First-principles data

Ti<sub>4</sub>AlN<sub>3</sub> MAX phase, +5.4% shear deformation between [1-100] and [11-20] / HSE / strain energy 16.74 meV/atom / shear stress 8.364 GPa
NiSe<sub>2</sub> in R-3m, at the lattice parameters of NiS<sub>2</sub> / r2SCAN+D3(BJ) (remark: doubtful: it relaxed to a cell whose proportions differ from the given one's by over 8%) / DOS near E<sub>F</sub> (about ±0.2 eV) 0.599 states/eV per atom / Fermi-surface average of v<sub>F</sub> 4.138 10⁵ m/s